Computed values

- BaV₂F₁₂ (barium vanadium fluoride) in C2, (001) surface, F-terminated, with F and F beneath: r2SCAN+rVV10 surface energy γ 0.08 J/m^2
- Sc₃IrGa₃Si₂ (scandium iridium gallium silicide) in P6̄2m, (101̄0) surface, Sc-terminated, with Si beneath: DFT-r2SCAN surface energy γ 1.37 J/m^2